Computed values

formula, space group, case, theory, remark, result
gas-phase reaction of HfI4 with (CH3)2NNH2 to form Hf(CH3N(CH3)NH)I3 by proton transfer and HI elimination, -, -, ωB97M-V//ωB97X-D3(BJ), this method missed its lab check on activation energies, singlet TS enthalpy at 298 K with respect to the isolated reactants (step 2 of 2) -9.6 kJ mol⁻¹
Mg_5 cluster on low-cristobalite SiO2(101) with 4.9 single silanol groups per square nanometre, -, "most stable configuration found, no reaction with the surface", PBEsol, the same calculation in r2SCAN+rVV10 missed its lab check; may include a change of the surface itself, "energy released per atom when isolated adatoms aggregate into the cluster (positive if exothermic) 0.48 eV; energy required to detach a single atom from the cluster onto the bare surface as an isolated adatom 0.56 eV; formation energy per atom with respect to bulk metal 1.05 eV; per-atom atomization energy of the supported cluster, to free atoms and the bare surface 0.66 eV; energy to split into supported clusters of 3 and 2 atoms 1.63 eV"
VN, #187, "vacancy-mediated Ta diffusion, V-site substitutional–vacancy pair, vacancy also on the V site", r²SCAN, -, "Q_B(Ta, TS) from Bader charge analysis 2.23 e; μ(Ta) at the transition state 0 Bohr magnetons; V_rel (saddle point) 4.9 Å³; closest Ta-N contact in the saddle-point configuration 1.94 Å; closest Ta-V contact in the saddle-point configuration 2.34 Å"
clean monoclinic HfO2(001) slab, -, "C atom (bonded to 3 H and C, and to Hf of the surface; one of 2 alike) of intact adsorbed ZnEt2, surface coverage 0.95 nm⁻²", HSE06 ΔSCF on r²SCAN+rVV10 geometries, "not checked against measurements; the surface is metastable, as it has a lower form", shift in C 1s core-electron binding energy from that of C bonded to 3 H and C in gas-phase ZnEt2 0.26 eV
Si2H6 adsorbed on Si-terminated CoSi2(111) precovered with 1.3 iPr-amd per nm², -, "1.49 nm² cell, iPr-amd: N,N'-diisopropylacetamidinate", rev-vdW-DF2, this method missed its lab check on clean surfaces, binding energy to the surface (negative if bound) -0.32 eV
amorphous In-Ga-Zn oxide (In:Ga:Zn = 1:3:6), -, "Zn atom (bonded to 5 O; 3.50 Å from the defect) at interstitial H (charge -1; as a hydroxyl; nearest metals Zn at 2.3 Å, Zn at 2.3 Å, Zn at 2.6 Å, Zn at 2.7 Å and In at 2.8 Å)", r²SCAN, "not checked against measurements; a learned potential made the glass; metals trap two of the electrons, and in HSE06 such forms are almost never as stable as charge +1; without the cell's charged background, about 0.2 eV higher per unit of positive charge; with the core hole its sign may differ", "Zn 1s binding energy shift without final-state effects, relative to the Zn average in the defect-free film -0.03 eV; Zn 1s BE shift (initial state only, same atom, defective minus pristine) 0.09 eV"
amorphous In-Ga oxide (In:Ga = 1:1), -, "O atom (bonded to 3 In and 1 Ga; 3.64 Å from the defect) at an O vacancy holding one H (charge +1; as H on metal; the missing O was bonded to 3 In and 1 Ga; nearest metals Ga at 1.9 Å, In at 2.3 Å, In at 2.6 Å, In at 2.7 Å and Ga at 3.6 Å)", LAK on r²SCAN geometries, "such values missed their lab check; a learned potential made the glass; the sign means little, as η is near 1", C_Q(¹⁷O) 1.59 MHz
amorphous InGaZnO4 with 6.9 OH/nm², -, "reaction O-HfCl3* + H2O → O-HfCl2(OH)* + HCl (co-reactant's ligand exchange; following O-H* + HfCl4 → O-HfCl3* + HCl; the grafted Hf is bonded to one O and one OH of the surface), lateral cell area of 1.16 nm²", r²SCAN+rVV10, one patch of a glass that a learned potential made; other bonds change too; the reference surface relaxed to a lower form, "zero-point correction to E_ads before reaction 0.12 eV; change in the reaction energy on including ZPE, for separated reactants going to separated products -0.03 eV"
gaseous Zn(OSiMe3)2, -, name: bis(trimethylsiloxo)zinc, binary-encounter-Bethe (BEB) theory on G0W0 levels//ωB97X-D3(BJ), not checked against measurements, "σ_ion (total, electron impact, 12 eV) 0.714 Å²; σ_ion (total, electron impact, 15 eV) 3.57 Å²; σ_ion (total, electron impact, 20 eV) 10.7 Å²; σ_ion (total, electron impact, 30 eV) 20.8 Å²; σ_ion (total, electron impact, 50 eV) 29.2 Å²; σ_ion (total, electron impact, 70 eV) 31.1 Å²"
[Pt(C2H8N2)(OH)4](aq), -, "octahedral, singlet, ligand bound by 2 amine N; ligand, in any protonation state: ethylenediamine", B3LYP-D4/C-PCM with no outer waters, -, r(Pt–N_amine) 2.076 Å; shortest Pt–O(hydroxide) distance 2.004 Å; longest Pt–OH bond length 2.024 Å
substitutional vanadium on an zirconium site in a-Ni50Zr50, -, mean value over the sites sampled, PBEsol on r²SCAN geometries, not checked against measurements; a learned potential made the glass; only 1 site gave a value; sites were chosen for an easy hop of the host's atom, "defect-pair binding energy with a neighbouring V_Zr (positive: attractive, negative: repulsive) -0.13 eV; energy barrier for hopping into an adjacent Zr vacancy 0.68 eV"
(0001) face of β-Si3N4 bearing 6.0 NH2 and 6.0 NH per 100 Å², -, "reaction N-H* + AlHMe2 → N-AlMe2* + H2 (first ligand exchange), lateral cell size 1.50 nm²", r²SCAN+rVV10, -, "top of the slab's occupied states referenced to vacuum after the step once any gaseous product has left -4.44 eV; position of the reacted slab's lowest empty electronic state relative to E_vac after release of any product gas -0.80 eV; post-step minus pre-step surface dipole moment per cell (outward positive, any released gas excluded) -0.16 e Å"
monoclinic Ga2O3, -, "Sr(Ga) center, 6-coordinate Ga site, mean Ga–O bond length 2.00 Å, spin-only moments 1 μB (charge +2) and 2 μB (charge +1)", HISS, "the same atoms are lower as another defect; the spin is unsure; may be a broken-symmetry spin state; the carrier's state changes on the way, so the curve is extrapolated; from an extrapolated curve; such barriers missed their lab check, and real ones can be far lower", "electron capture barrier E_b (classical, CCD, initial charge state q = +2) 1.60 eV"
SiO2/Si3N4 interface, -, N atom (bonded to 3 Si at 1.72 to 1.79 Å; 3.2 Å from the defect's centre; 0.9 Å into the amorphous SiO2 from the interface) at an N vacancy with added Cl (charge +2; 1.9 Å into the amorphous SiO2 from the interface) in a stack, HSE06 ΔSCF, atoms' shifts narrowly missed their lab check; one small model of the interface; atoms move off their sites, N 1s binding energy shift with respect to the same atom without the defect 1.86 eV
amorphous InGaZnO_x (In/Ga/Zn molar ratio 1/4/1), -, "O atom (bonded to 2 Ga and 1 Zn; 2.84 Å from the defect) at an O vacancy holding two H (charge +2; as one H on metal and a hydroxyl; the missing O was bonded to 1 In, 1 Ga and 1 Zn; nearest metals Ga at 2.1 Å, Zn at 2.2 Å, In at 2.7 Å, Ga at 2.8 Å and Zn at 3.1 Å)", r²SCAN, such values missed their lab check; a learned potential made the glass, C_Q(¹⁷O) 5.85 MHz; electric field gradient asymmetry parameter 0.50
adsorbate-free monoclinic ZrO2(001) surface, -, "ordered monolayer of the thiol C8H18S (R-SH → RS* + H*, R = octyl, H* on a surface anion)", r²SCAN+rVV10 on rev-vdW-DF2 geometries, "not checked against measurements; the surface may rebuild to a lower form; a small difference, which magnifies errors; at one density or more, includes a rearrangement of the surface", differential reaction energy per molecule from 2.48 to 3.73 molecules/nm² (negative = favorable) -2.3 eV
bare Al(111), -, "ordered monolayer of the phosphonic acid C11H26NO3P (R-PO(OH)2 → RPO3H* + ½ H2, R = 11-aminoundecyl)", optB88-vdW on rev-vdW-DF2 geometries, this kind of calculation missed its lab check, "surface coverage that minimizes the energy per molecule (out of 3.63, 4.15 and 4.84) 4.15 molecules/nm²"
Ni(acac)2/purge/Si2Cl6/purge/H2/purge thermal ALD cycle for NiSi on NiSi(111) (Ni/Si termination), -, "doses: 10 Pa for 2 s then 100 Pa for 10 s then 100 Pa for 10 s, with 5 s purges, acac: acetylacetonate", a mean-field microkinetic model on r²SCAN+rVV10//rev-vdW-DF2 (worse than guessing on published processes), "this model missed its lab check; growth from the precursor alone may be false; the model has no sink for the precursor's carbon, so any that stays limits growth; saturation is unsure, as dense layers rebuild the surface; no growth of NiSi, with solid C favoured; that may be false, as this functional puts deposition too far uphill", net areal density of Ni atoms added per cycle at 200 °C 0.00 atoms/nm²; net areal density of Si atoms added per cycle at 200 °C 0.00 atoms/nm²
NH2NH adsorbed on the Mo(110) surface precovered with 6.2 × 10^14 I atoms/cm², -, lateral cell area: 1.12 nm², rev-vdW-DF2, -, net atoms-in-molecules (AIM) charge of the adsorbate -0.49 e; ΔΦ (after minus before adsorption) -0.21 eV; highest adsorbate normal-mode frequency (harmonic approximation) 3292 cm^-1
amorphous InGaZnO_x (In/Ga/Zn molar ratio 3/1/1), -, "O atom (bonded to 2 In and 1 Ga; 2.71 Å from the defect) at an O vacancy holding one H (charge -1; as H on metal; the missing O was bonded to 3 In and 1 Zn; nearest metals In at 2.0 Å, Zn at 2.2 Å, In at 2.3 Å, In at 2.3 Å and Ga at 3.0 Å)", HSE06 on r²SCAN geometries, "such values missed their lab check; a learned potential made the glass; it may ionize in a larger cell; metals trap two of the electrons, and in HSE06 such forms are almost never as stable as charge +1; includes a lasting rearrangement of the glass", C_Q(¹⁷O) 4.91 MHz
surface reaction MoO2Br2* → MoO2Br* + Br* on silicon-terminated tetragonal MoSi2(112) precovered with 4.0 N(CH3)2/nm², -, lateral cell area: 1.24 nm², harmonic transition-state theory on r²SCAN+rVV10//rev-vdW-DF2, "the same calculation in rev-vdW-DF2 missed its lab check on clean surfaces' barriers; the surface itself rearranges; the saddle has no imaginary mode on a rigid slab; may be too fast, as any rise to the separated fragments isn't counted", log10 of the forward rate coefficient in s⁻¹ at 200 °C 8.9; log10 of the forward rate coefficient in s⁻¹ at 300 °C 9.5; log10 of the forward rate coefficient in s⁻¹ at 400 °C 10.0
hydrogen-passivated silicon (110) surface outside the reaction site, -, "reaction Ge2H6(g) → Ge2H5* + H* (dissociative adsorption) at two top atoms that face each other across a trough (bare Si and bare Si), lateral cell area of 1.25 nm²", transition-state theory on HSE06-D3(BJ)//r²SCAN+rVV10, r2SCAN+rVV10 missed its lab check on barriers; a barrierless path may exist, "log rate (base 10, s⁻¹ per free site) with the gas at 1 Torr as the initial state, at 400 °C 4.2; log rate (base 10, s⁻¹ per free site) with the gas at 1 Torr as the initial state, at 600 °C 3.6; log rate (base 10, s⁻¹ per free site) with the gas at 1 Torr as the initial state, at 800 °C 3.2; log rate (base 10, s⁻¹ per free site) with the gas at 1 Torr as the initial state, at 1000 °C 3.0; log₁₀ of the first-order rate constant for reaction from the adsorbed state, in s⁻¹, at 400 °C 11.9; log₁₀ of the first-order rate constant for reaction from the adsorbed state, in s⁻¹, at 600 °C 12.0"
single La impurity atom in a borosilicate glass of composition four B to 15 Si, -, "charge +3 e, most stable site in each amorphous cell, cell-averaged", r²SCAN, this method missed its lab check; the glass is a bond-switching model, nearest-neighbor distance of La 2.51 Å
amorphous InGaZnO_x (In/Ga/Zn molar ratio 5/1/3), -, "In atom (bonded to 4 O; to 5 O without the defect; 2.51 Å from the defect) at an O vacancy (charge +2; the missing O was bonded to 3 In and 1 Zn; nearest metals Zn at 2.2 Å, In at 2.4 Å, In at 2.5 Å, In at 2.6 Å and In at 3.0 Å)", r²SCAN, "not checked against measurements; a learned potential made the glass; without the cell's charged background, about 0.2 eV higher per unit of positive charge; with the core hole its sign may differ", "In 1s binding energy shift without final-state effects, relative to the In average in the defect-free film 0.31 eV; In 1s BE shift (initial state only, same atom, defective minus pristine) 0.40 eV"
the gas-phase oxidative addition CuCp + HCl → CuHCpCl, -, -, ωB97X-D3(BJ), -, "Δ‡S at 298 K and 1 bar (triplet path, vs. separated reactants) -102.2 J/(mol K); ΔZPE‡ relative to separated reactants (triplet path) -8.9 kJ mol⁻¹"
amorphous InGaZnO_x (In/Ga/Zn molar ratio 1/3/2), -, "H atom (of a hydroxyl; nearest O at 0.968 and 2.25 Å; its O has Ga at 1.88 Å (which has 5 O), In at 2.59 Å (6 O)) at interstitial H (charge +1; as a hydroxyl; nearest metals Ga at 2.4 Å, Zn at 2.6 Å, In at 3.0 Å, Ga at 3.1 Å and Zn at 3.3 Å)", r²SCAN, "such values missed their lab check, which had only other elements; a learned potential made the glass", C_Q(²H) 0.294 MHz; electric field gradient asymmetry parameter 0.09
gas-phase ligand exchange Hf(N(CH3)2)3Cp + BH3 → HfH(N(CH3)2)2Cp + BH2N(CH3)2, -, -, ωB97M-V//ωB97X-D3(BJ), not checked against measurements, 298 K reaction enthalpy -82.8 kJ mol⁻¹; free enthalpy of reaction Δ_rG at 100 °C and 1 bar -87.8 kJ mol⁻¹; free enthalpy of reaction Δ_rG at 200 °C and 1 bar -89.8 kJ mol⁻¹; free enthalpy of reaction Δ_rG at 300 °C and 1 bar -91.8 kJ mol⁻¹; free enthalpy of reaction Δ_rG at 400 °C and 1 bar -93.9 kJ mol⁻¹
Ag, #225, "vacancy-mediated Cu diffusion, Ag-site substitutional–vacancy pair, vacancy also on the Ag site", optB86b-vdW on r²SCAN geometries, the same calculation in r2SCAN missed its lab check on differences between solutes, intrinsic diffusion activation energy (equilibrium vacancies) 1.57 eV; extrinsic diffusion activation energy (fixed vacancy concentration) 0.62 eV
"acetic acid adsorbed on GaN(0001), with H on three in four of the top Ga atoms", -, "adsorbed without dissociation, 0.95/nm²", r²SCAN+rVV10, "the slab has an unscreened polarization field; at best metastable, as a reacted form is lower in r2SCAN+rVV10", net QTAIM charge of the adsorbate 0.01 e; VL shift upon adsorption -1.05 eV
vitreous Al3O3N, -, "reaction Al-N + NH3 → Al-NH2 + H-N of one molecule with one Al-N bond, for a single site chosen for its low-energy transition state, bond length 2.04 Å, the Al under attack bound to 1 O and 3 N and the departing N to 4 Al, Al–N–Al angles to the bond 107°, 110° and 112°", r²SCAN+rVV10, a learned potential made the glass; other bonds change too, zero-point correction ΔE_ZPE for the intact molecule adjacent to the bond before reaction (vs. isolated molecule and pristine glass) 0.19 eV; ZPE of the transition state minus that of the free gas and the empty glass 0.03 eV; ZPE correction to the reaction energy (from the gas-phase molecule and pristine glass) 0.19 eV
"c-BN:S (F-43m) with S_N on 6.25% of N sites, 5.3×10²¹ cm⁻³", -, "neutral dopants in a periodic supercell, undoped r2SCAN lattice parameters, without SOC", r²SCAN, not checked against measurements; the Fermi level is uncertain, penetration of the Fermi level into the conduction band 1.027 eV
CH2(ads) on CH2CHCH2-precovered Ir(111) with a CH2CHCH2 areal density of 2.9 × 10^14 cm⁻², -, lateral cell area: 1.03 nm², rev-vdW-DF2, -, "d_min(C–Ir), adsorbate C to surface Ir 2.07 Å; adsorbate C–H bond length 1.10 Å"